| crystal | system | functional | remark | segregation energy from a substitutional site in bulk IrAl (negative if bound) (most stable site) [eV] |
|---|---|---|---|---|
| Al-site Ni at the [1-10] symmetric tilt Σ3 (111) grain boundary in CsCl-type IrAl | solute concentration at the boundary of 1 atom/0.62 nm² | DFT-r2SCAN | not checked against measurements; the solute relaxes over 1 Å off that site | 0.51 |